First-principles data

r2SCAN ΔSCF on r2SCAN+rVV10 geometries predicts that a Mo atom (bonded to 5 Cl, and to O of the surface) of intact adsorbed MoCl5 on amorphous SiO2 with 4.1 OH per nm² (coverage 0.69 per nm²) (remark: not checked against measurements; one small patch, and a learned potential made the glass; the surface is metastable, as it has a lower form; about the mean of a spin-split line; less sure for a transition metal in a compound) has a Mo 3d5/2 binding energy shift referenced to Mo bonded to 6 C in gaseous molybdenum hexacarbonyl of 3.66 eV, an initial-state part of the Mo 3d5/2 shift (relative to Mo bonded to 6 C in gaseous hexacarbonylmolybdenum) of 4.31 eV and a final-state (screening) part of the Mo 3d5/2 shift (relative to Mo bonded to 6 C in gaseous hexacarbonylmolybdenum) of -0.65 eV. rev-vdW-DF2 gives a 5-layer stack of InSe in AbbA BccB CaaC BccB CaaC stacking (sites lettered from the bottom, anions in capitals) (remark: not checked against measurements) a theoretical energy gap of 0.52 eV. PBE0-D3(BJ) on r2SCAN+rVV10 geometries gives one Kr atom in glassy La2Si2O7 (single-cell bottleneck, center-to-nearest-atom distance 1.98 Å in the pristine glass, closest approach 2.78 Å between Kr and O) (remark: not checked against measurements; a learned potential made the glass; bonds of the glass change; the gas only turns or shifts at the saddle; a lower path may be missing) a gas permeation barrier, taken as the maximum insertion energy along the easiest path through the glass with respect to the free gas of 3.21 eV. HISS gives the H-decorated O vacancy close to the interface of HfO2 on Si(001) (interface 1 (upper Si(001) against HfO2) + 6.5 Å into a-HfO2) (remark: one site in one model; a lower structure may be missing; not checked against measurements) a hydrogen binding energy referenced to the free atom for a Fermi level in the middle of the silicon band gap (positive when bound) of 3.41 eV. B3LYP-D4/C-PCM gives the intermediate in the aqueous cleavage of the Si-Si bond of Si(SiH3)(OH)2-SiH3 (a cluster model of silicon) by HF (2 further explicit waters, etchant at 1 mol/L, associative path; at this point: adduct) a length of the Si–Si bond to the leaving group of 2.356 Å, an interatomic distance between Si and F in the new bond of 1.806 Å and an entering group–reaction centre–leaving group bond angle of 86 °. r2SCAN+rVV10 predicts that an F atom (in CHF2; bonded to C, and to Hf of the surface) of reacted CF2 (turned into CHF2 (with H from the slab, on Hf and O)) on amorphous HfO2 with a surface OH density of 6.7 nm⁻² (coverage 0.84 × 10¹⁴ cm⁻²) (remark: one small patch, and a learned potential made the glass; other products may be lower) has a bond distance R(F–C) of 1.46 Å, a length of the F-Hf bond to the substrate of 2.46 Å and a height relative to the topmost heavy atom of the surface before adsorption of -0.8 Å. r2SCAN+rVV10 predicts that a vacuum-separated HfO2 (101) slab containing 6 cation planes and constructed from the tetragonal structure (space group P42/nmc) (indexing cell 3.6 × 3.6 × 5.2 Å, adsorbates: none, defects per 45 Å² cell: 1 Ba_Hf and 1 V_O, dopant location: middle layers) (remark: not checked against measurements; includes the doped film's leaving its phase) has a nearest oxygen vacancy–barium distance of 1.87 Å. HSE06 predicts that an O vacancy near the interface of SiO2 on Si0.75Ge0.25(110) strained to Si (4.3 Å into the amorphous SiO2 from interface 1, at a site bonded to 2 Si) (remark: one site in one model; one charge is only metastable; this method missed its lab check) has a total mass-weighted displacement, +2/+1 of 3.5 amu^½ Å. r2SCAN+rVV10 gives a surface Al atom (bonded to F and 3 N; 1.7 Å below the adsorbate-free surface's top heavy atom) beside intact adsorbed HNMe2 on F-covered AlN(0001) (3 F per 4 topmost Al) (coverage 1.00 × 10¹⁴ cm⁻²) (remark: the slab has an unscreened polarization field; a bond of the surface opens) a bond distance R(Al–F) of 1.66 Å, a length of the shortest aluminum–nitrogen bond of 1.90 Å and a longest Al–N bond length of 1.93 Å. r2SCAN+rVV10 gives a surface Zn atom (bonded to 2 F and O, and to Cl of the adsorbate; 0.1 Å below the adsorbate-free surface's top heavy atom; one of 2 alike) beside reacted SiHCl3 (split into Cl2HSi (on O) and Cl (on Zn)) on fluorinated ZnO(10-10) (wurtzite) with F at 11.9 per nm² (coverage 0.75 × 10¹⁴ cm⁻²) (remark: the surface is metastable, as it has a lower form; other products may be lower) a length of the shortest zinc–fluorine bond of 1.90 Å, a longest Zn–F bond length of 1.92 Å, a bond distance R(Zn–O) of 1.98 Å and a Zn(surface)-Cl(adsorbate) bond distance of 2.28 Å. r2SCAN+rVV10 predicts that one N2 molecule in glassy GeO2 (at one cell's bottleneck, in a ring of 8 Ge and 8 O atoms, centred 1.38 Å from the nearest atom of the undisturbed glass, closest contact N to O 2.63 Å) (remark: a learned potential made the glass; bonds of the glass change) has a length of the activated jump of 7.8 Å, a maximum net displacement of a glass atom in the jump over the barrier of 0.3 Å, a migration energy Em for that individual jump from its shallower side, computed with coarser settings of 1.23 eV and a diffusion barrier of that individual hop from its more stable site, with coarser settings of 1.55 eV. LAK on r2SCAN geometries predicts that Si3Ge (P-4m2) with Tl on 4.17% of the Si sites (1.5×10²¹ cm⁻³) (ordered alloy, periodic array of neutral dopants, site beside 2 Si and 2 Ge, at the undoped r2SCAN lattice, site symmetry mm2, no spin-orbit coupling) (remark: not checked against measurements; another form is close in energy, and other methods may prefer it) has a conduction valley energy at k = 0.33·Z (from Γ) relative to the CBM in the undoped host of 0.156 eV and a doping-induced change in the energy of the conduction valley at 0.33 of the way along Γ→Z relative to the CBM of 0.006 eV. r2SCAN+rVV10//rev-vdW-DF2 gives the reaction Ni(CH2CHCH2)(Cp)* → Ni(cyclo[CCHCHCHCH])(CH2CHCH2)* + H* on Al/Ni-terminated NiAl(110) precovered with 22.4 Ni per nm² (surface cell area 0.94 nm²) (remark: the same calculation in rev-vdW-DF2 missed its lab check on clean surfaces' barriers; the surface itself rearranges; may include the slab's own magnetism; the program warned about an electronic state; an adsorbate's ring lies on the surface, and has nearly left its metal; an adsorbed state may be short-lived; the barrier may be too high, as the path starts above the reactants' lowest state; only an estimate, as no saddle converged) an activation energy (Ea) relative to the adsorbed reactant state of 0.77 eV. r2SCAN + T-matrix and Boltzmann transport gives a Ta atom occupying a C lattice site in 4H-SiC (4H structure, Ta displaced from the quasi-cubic C site on relaxation, defect charge +2, 1 unpaired spin, no electron-phonon scattering, defect density 1e20 cm^-3, orientationally averaged) (remark: this method missed its lab check on dopants that give free carriers; the defect's scattering is probably a little low; leaves out scattering by the defect's spin or reorientation) a relative lowering of the 300 K lattice thermal conductivity of 78 % and an increase in thermal resistivity at 300 K of 8.3 m K/kW. HSE06 gives a-La2O3/a-HfO2 interface with a nearby oxygen vacancy (site in the amorphous HfO2 film, 5.2 Å off interface 2, CN = 3 (Hf), electron chemical potential at the a-La2O3 VBM, with respect to O2 molecules) (remark: one site in one model; includes a wider rearrangement of the stack; not checked against measurements) a formation energy, charge state +1 of 2.83 eV. RPBE//rev-vdW-DF2 gives Ru(PhEt) adsorbed on Ru(10-15) precovered with 13.3 O per nm² (1.35 nm² cell, PhEt: ethylbenzene) (remark: the same calculation in rev-vdW-DF2 missed its lab check on clean surfaces; an adsorbate's ring lies on the surface, and has nearly left its metal; the search may have missed a lower arrangement of the layer; it binds differently on the clean surface) a change in adsorption energy relative to the clean surface (positive = weaker binding) of 1.27 eV. DD-r2SCAN + one-dimensional multiphonon theory with HSE06 coupling predicts that the H interstitial complexed with a Hf atom occupying an Al lattice site in α-Al2O3 (total spin moment of 1 μB in the +1 charge state and 0 μB in the 0 charge state) (remark: one charge is never the lowest (negative U); such values missed their lab check badly, and real capture can be far faster) has a direct multiphonon hole capture cross-section at 300 K, charge state 0 of 1.1e-21 cm². harmonic transition-state theory on optB88-vdW//rev-vdW-DF2 gives SiH2Cl2(ads) → SiHCl2(ads) + H(ads) on acac-precovered (2.6 nm⁻²) Co/Si-terminated CoSi(100) (1.56 nm² cell, acac: acetylacetonate) (remark: the same calculation in rev-vdW-DF2 missed its lab check on clean surfaces' barriers; it may split as it lands) a log10 of the forward rate coefficient in s⁻¹ at 200 °C of 8.4, a log10 of the forward rate coefficient in s⁻¹ at 300 °C of 9.0 and a log10 of the forward rate coefficient in s⁻¹ at 400 °C of 9.4. r2SCAN ΔSCF on r2SCAN+rVV10 geometries gives a Zn atom (bonded to 2 C, and to 2 Si and 2 Ti of the surface) of intact adsorbed ZnMe2 on clean (001)-oriented C54 TiSi2 surface (coverage 0.64 × 10¹⁴ cm⁻²) (remark: not checked against measurements; the thin slab distorts; the surface is metastable, as it has a lower form) a core-level Zn 2p3/2 binding-energy shift (relative to Zn bonded to 2 C in gaseous ZnMe2, after adding the adsorbate-free surface's work function) of -3.38 eV, an initial-state part of the Zn 2p3/2 shift (relative to Zn bonded to 2 C in gaseous ZnMe2, after adding the adsorbate-free surface's work function) of 0.29 eV and a final-state (screening) part of the Zn 2p3/2 shift (relative to Zn bonded to 2 C in gaseous ZnMe2, after adding the adsorbate-free surface's work function) of -3.67 eV. LC-ωPBE-D3(BJ)/SMD//B3LYP-D4 gives the aqueous cleavage of the Si-N bond of Si(OPO(OH)2)(OH)2-NHSiH3 (a cluster model of nitride in phosphoric acid) by F⁻ with NH4⁺ (3 additional explicit water molecules, 1 M preassociated etchant, associative pathway) (remark: this method missed its lab check) a ΔG of the reactant complex vs. separated reactants (25 °C) of -28.0 kJ mol⁻¹, a Gibbs energy of activation Δ‡G for TS1 measured from the isolated reactants (formation of the Si-F bond, 25 °C) of 10.5 kJ mol⁻¹, a Gibbs free energy of the intermediate (adduct) relative to the separated reactants at 25 °C of -46.3 kJ mol⁻¹, a ΔG‡(TS2) with respect to the separated reactants for Si–N bond scission at 25 °C of -33.8 kJ mol⁻¹ and a Gibbs free energy of the product complex relative to the separated reactants at 25 °C of -53.2 kJ mol⁻¹. LAK on r2SCAN geometries gives an O atom (bonded to 3 Ga; 3.46 Å from the defect) at an O vacancy holding one H (charge +1; as H on metal; the missing O was bonded to 2 Ga and 1 Zn; nearest metals Ga at 1.7 Å, Ga at 2.2 Å, Zn at 2.7 Å, Ga at 2.9 Å and Ga at 3.5 Å) in amorphous In-Ga-Zn oxide (In:Ga:Zn = 1:4:1) (remark: such values missed their lab check; a learned potential made the glass) a ¹⁷O C_Q of 5.66 MHz. rev-vdW-DF2 predicts that CH3CH2I(ad) on an Ir(111) slab preloaded with 3.1 acac ligands per nm² (1.61 nm² cell, acac: acetylacetonate) (remark: this method missed its lab check on clean surfaces; the layer has a lower arrangement that the search missed; the search may have missed a lower arrangement of the layer; the clean surface's cell may differ in width; it binds differently on the clean surface) has a change in adsorption energy relative to the clean surface (positive = weaker binding) of 0.79 eV. RPBE + harmonic transition-state theory on rescaled r2SCAN geometries and vibrations predicts that interstitial I diffusion in Mo [Im-3m, #229] (HI and H2 partial pressures of 1 bar each, dilute-solution approximation, compound formation neglected) (remark: not checked against measurements; the small cell strains the interstitial, raising its energy; the small cell strains the saddle, raising its energy) has a common logarithm of the permeability coefficient in atoms per metre per second at 100 °C of -136.1, a common logarithm of the permeability coefficient in atoms per metre per second at 400 °C of -68.3 and a common logarithm of the permeability coefficient in atoms per metre per second at 800 °C of -36.7. HSE06 on r2SCAN geometries gives an O atom (bonded to 3 Ga; 2.61 Å from the defect) at an O vacancy holding one H (charge -1; as H on metal; the missing O was bonded to 3 Ga; nearest metals Ga at 1.9 Å, Ga at 2.0 Å, Ga at 2.2 Å, Ga at 3.0 Å and Ga at 3.2 Å) in amorphous Ga2O3 (remark: such values missed their lab check; a learned potential made the glass; metals trap two of the electrons) a ¹⁷O C_Q of 5.60 MHz.